DFT results

Formula  System  Method  Remark  ¹⁷O quadrupole coupling constant (C_Q) [MHz]  Quadrupolar asymmetry parameter ηQ
glassy InGaZnO₄  O atom (bonded to 3 In and 1 Zn; 2.62 Å from the defect) at an O vacancy holding two H (charge 0; as two H on metals; the missing O was bonded to 3 In and 1 Ga; nearest metals Ga at 1.7 Å, In at 2.1 Å, In at 2.3 Å, In at 2.6 Å and Zn at 3.4 Å)  r²SCAN  such values missed their lab check; a learned potential made the glass; the sign means little, as η is near 1  1.75  0.96